Computed values

r²SCAN predicts that the (015) surface of Cr3B4 in Immm has a γ_surf of 2.61 J m-2.

r2SCAN+U gives trigonal Bi2FeO6 in P321 a calculated band gap of 0.00 eV.

r2SCAN+rVV10 gives the (11-22) trigonal ordered Hg0.8Cd0.2S surface in P3m1 a γ_surf of 0.42 J m-2.

r²SCAN gives tetragonal ordered Mg0.75Zn0.25Se in I-42m a formation energy of -1.30 eV atom⁻¹.

DD-RSH-CAM, as a correction to r2SCAN+rVV10 gives the (100) monoclinic ZnSnF4 surface in C2 an EA (DD-RSH-CAM) of 1.53 eV and an ionisation energy of the most stable surface (DD-RSH-CAM) of 7.58 eV.

r2SCAN+rVV10 predicts that the (210) cubic TiNbTc2 surface in Fm-3m has a workfunction of 4.08 eV.

the study of a defect in HSE06 (with r2SCAN's lattice and size correction) predicts that Pt on Ag's site in Ag2CdSiS4 in Pmn21 has a donor level below the CBM (HSE06) of 1.62 eV, a HSE06 acceptor ionisation energy of the defect, measured from the top of the valence band of 1.24 eV and a distance of the deepest charge transition level from the closer band edge, calculated with HSE06 of 0.98 eV.

r2SCAN+rVV10 predicts that the (100) monoclinic Zr4GeTe5 surface in C2/m has a γ_surf of 0.43 J m-2.